Computed values

transition-state theory on optB88-vdW//r2SCAN+rVV10 (no better than guessing on published processes) run on bare Mo(110) vs. amorphous Si3N4 (4.3 nm⁻² NH2, 4.3 nm⁻² NH), initial uptake of Mo(C6H6)2 after the inhibitor (dimethylamino)trimethylsilane (100 Pa; a full layer wherever it stays), precursor pressure of 10 Pa (remark: r2SCAN+rVV10 missed its lab check on sticking probabilities; first steps on ideal surfaces, not a film's selectivity; one patch of a glass that a learned potential made; the limits are for a further step that takes 1 s or no time; the slab has a lower form; this approach missed its lab check on selectivity; uptake on Mo(110) is rough; uptake on Si3N4 may be too low) finished: lower limit of log10 of the uptake rate on Mo(110) over that on Si3N4 (150 °C) = 6.5, lower limit of log10 of the uptake rate on Mo(110) over that on Si3N4 (250 °C) = 5.3, lower limit of log10 of the uptake rate on Mo(110) over that on Si3N4 (350 °C) = 4.5, upper limit of log10 of the uptake rate on Mo(110) over that on Si3N4 (150 °C) = 9.1, upper limit of log10 of the uptake rate on Mo(110) over that on Si3N4 (250 °C) = 7.2, upper limit of log10 of the uptake rate on Mo(110) over that on Si3N4 (350 °C) = 6.0